First-principles data

compound, system, functional, remark, result
bare SrO-terminated tetragonal SrTiO₃(001) after adsorption of 0.8 HF per nm², 1.21 nm² slab cell, r2SCAN+rVV10, -, "mean QTAIM (Bader) atomic charge in the starting surface, surface O subsequently bonded to 1 added H -1.39 e; ⟨q_Bader⟩ after modification, surface O coordinated by 1 added H -1.41 e; mean length of the intact back bonds to Sr, Ti before the modification (surface O bonded to 1 H of the added atoms) 2.547 Å; mean length of the intact back bonds to Sr, Ti after the modification (surface O bonded to 1 H of the added atoms) 2.771 Å"
gaseous SiF2I2, name: difluorodiiodosilane, binary-encounter-Bethe (BEB) theory on G0W0 levels//ωB97X-D3(BJ), not checked against measurements, Maxwellian electron-impact ionization rate coefficient at Te = 2 eV 4.6e-16 m³/s; Maxwellian electron-impact ionization rate coefficient at Te = 3 eV 3.7e-15 m³/s; Maxwellian electron-impact ionization rate coefficient at Te = 5 eV 2.3e-14 m³/s; Maxwellian electron-impact ionization rate coefficient at Te = 10 eV 1.1e-13 m³/s
"otherwise clean 2×1 surface of fully strained Si₀.₅Ge₀.₅(001) on Si, in-plane strain −2.0%", "reaction SbH2* → SbH* + H* (decomposition of an adsorbed fragment; the group's H moves to a surface Si atom that is three or more bonds from its site, and its Sb atom bonds to a surface Ge atom that is two bonds from its site) at the two atoms of one dimer (Si-SbH2 and Si-H), in-plane supercell area 2.36 nm²", r2SCAN+rVV10, a bare dimer is flat rather than buckled in some state; its electronic state is in doubt; one random arrangement of the alloy, zero-point energy difference between transition state and initial state -0.08 eV
"indium gallium oxide (amorphous, 1 In per 1 Ga)", "O atom (neighbours Ga at 1.84 Å (which has 2 O), Ga at 1.86 Å (4 O), In at 2.15 Å (6 O); 2.94 Å from the defect) at an O vacancy holding one H (charge 0; as H on metal; the missing O was bonded to 3 In and 1 Ga; nearest metals Ga at 1.7 Å, In at 2.2 Å, In at 2.7 Å, In at 2.8 Å and Ga at 3.5 Å)", r²SCAN, a learned potential made the glass; this form is never the stable one in HSE06, Ns↑ − Ns↓ in the atom's PAW sphere 0.008 electrons; p contribution to the atom's net spin in its projector augmented-wave (PAW) sphere 0.046 electrons